Q: What does rev-vdW-DF2 give for H loss from adsorbed HCOOH to give HCOO* and H* on Ir(111) after preadsorption of 1.9 C5H5 per nm² (1.61 nm² of surface per periodic cell) (remark: this method missed its lab check on clean surfaces' barriers; the layer has a lower arrangement that the search missed; any barrier to entering the layer is left out)?
A: The apparent activation energy relative to the gas-phase reactant is -0.44 eV.